formula	system	functional	ΔE<sub>ZPE</sub> for the forward barrier from the adsorbed state [eV]	zero-point energy correction to the transition-state energy relative to the separated reactants [eV]	ZPE correction to the pre-reaction adsorption energy [eV]
(101) face of α-cristobalite (SiO<sub>2</sub>) bearing 4.9 single silanols (≡Si–OH) per square nanometre	reaction Zn-O-H* + InMe3 → Zn-O-InMe2* + CH4 (next cycle's ligand exchange; following O-H* + ZnMe2 → O-ZnMe* + CH4 and then O-ZnMe* + H2O → O-Zn(OH)* + CH4; the grafted Zn is bonded to one O and one OH of the surface), 1.63 nm² supercell	r²SCAN+rVV10	-0.12	-0.07	0.05